Compound  Space group  System  Theory  Remark  Result
TiCo2Si2  I4/mmm, No. 139  -  PBEsol  -  near-Fermi-level density of states (DOS, window half-width ≈ 0.2 eV) 0.539 states/eV per atom; modulus of rigidity (Hill average) 97.92 GPa; polycrystalline Young's modulus (Hill) 251.8 GPa; c11 297.7 GPa; c12 143.0 GPa; c13 131.3 GPa
LiIBr2  P6_3/mmc, No. 194  -  PBEsol  -  c44 -2.65 GPa
Al3Ni4W  I4/mmm, No. 139  -  r2SCAN  -  lowest zone-centre optic mode frequency (negative when imaginary) 81.23 cm^-1
HgMg3Se2Te2  P3m1, No. 156  -  PBEsol  -  average volume per atom 30.0 Å3/atom
ZrTaAg  P4/nmm  -  HISS+SOC  -  near-Fermi-level density of states (DOS, window half-width ≈ 0.2 eV) 0.728 states/eV per atom
Zr6IrPd  I4/mmm  -  WC  -  near-Fermi-level density of states (DOS, window half-width ≈ 0.2 eV) 0.917 states/eV per atom
Zn2MgSrGe2  P-3m1, No. 164  -2.4% biaxial strain in the (0001) plane  r2SCAN  -  lattice strain Δd/d0 of the (0001) planes 1.977 %
Al2ScLuO6  R3, No. 146  -  mBEEF  doubtful: the cell isn't fully relaxed  conduction-band effective mass 3.98 mₑ